{"formula": "MgHg2STe2", "sg": "Cm", "case": "at 0.5 GPa", "xc": "HSE06", "computed band gap [eV]": 0.87}
{"formula": "ZnPb2F6", "sg": "I4/mmm", "xc": "DD-r2SCANH", "computed band gap [eV]": 6.89}
{"formula": "Zr3IrCoNiAl3", "sg": "P-6", "case": "+3.6% biaxial strain in the (0001) plane", "xc": "LDA", "computed band gap [eV]": 0.00}
{"formula": "Cd3Au2Sc2", "sg": "R-3m", "case": "(0001) biaxial strain, ε = -3.6%", "xc": "PBEsol", "computed band gap [eV]": 0.00}
{"formula": "InSbF6", "sg": "C2/m", "case": "+3% uniaxial strain along [100], other dimensions held", "xc": "HSE06", "computed band gap [eV]": 4.05}
{"formula": "HfTaSeTe3", "sg": "Pm", "case": "+2% biaxial strain in the (001) plane", "xc": "r2SCAN+rVV10", "computed band gap [eV]": 0.00}
{"formula": "InCdLi2", "sg": "F-43m", "xc": "LDA", "computed band gap [eV]": 0.00}
{"formula": "ZrSrN2", "sg": "I-42d", "case": "at 1.5 GPa", "xc": "HSE06", "computed band gap [eV]": 3.27}